Calculated properties

[PBEsol] alpha-cristobalite SiO2(101) with mixed OSiMe3/OH termination (2.4 and 2.4 groups/nm², respectively), band of the umbrella of CH3 bonded to Si (the lower in wavenumber of 2 such; one mode per cell) at the reacting site after the step O-H* + HfCl4 → O-HfCl3* + HCl, cell area 1.6 nm² (remark: such values missed their lab check in r2SCAN+rVV10; one of several forms of this termination; the product may have lower forms): ω_harm = 1151 cm-1
[r²SCAN] hexagonal GaN, Ga-site Mg adjacent to interstitial Be (Mg_Ga–Be_i), charge +1, Cs symmetry, local vibrational mode: the 8th highest of 8, mostly of atoms other than the defect's Be, in a phonon gap (remark: its lab check passed, but had no case like this): harmonic vibrational wavenumber = 359 cm-1, harmonic wavenumber (²⁶Mg in place of ²⁴Mg at a Mg 2.26 Å from the defect's Be) = 357 cm-1